rev-vdW-DF2 predicts that SiH3SiH2 adsorbate on the Si-terminated (111) surface of CoSi2 precovered with 4.0 C₅H₅ per nm² (surface cell area 1.49 nm²) (remark: the surface itself rearranges; the layer has a lower arrangement that the search missed) has a nearest surface Co distance from adsorbate Si of 2.24 Å, a shortest Si(adsorbate)–Si(surface) bond length of 2.51 Å, a nearest surface Si distance from adsorbate H of 1.74 Å, a maximum Si-H bond length within the adsorbate of 1.63 Å and an adsorbate Si–Si bond length of 2.38 Å. rev-vdW-DF2 predicts that atomic Si adsorbed on Co/Si-terminated CoSi(100) precovered with 6.8 N per nm² (surface cell area 1.17 nm²) (remark: the surface itself rearranges; the layer rearranges into a lower form than its reference; the layer has a lower arrangement that the search missed; may include a further rebuilding of the surface) has a nearest surface Co distance from adsorbate Si of 2.21 Å and a shortest Si(adsorbate)–Si(surface) bond length of 2.43 Å.